1T-hafnium(IV) sulfide, Fe(i) center
functional: DD-RSH-CAM
remark: this charge state isn't settled
r_min(Fe–S), charge state q = +3: 2.47 angstrom
r_min(Fe–S), charge state q = +2: 2.54 angstrom
r_min(Fe–S), charge state q = +1: 2.52 angstrom